## Na4C4PN3 [#42]
optB88-vdW results
remark: doubtful: it includes the strain energy of another functional's geometry
alloy formation enthalpy from the Pmmn parent compounds NaCN and NaCP: 57.28 meV atom⁻¹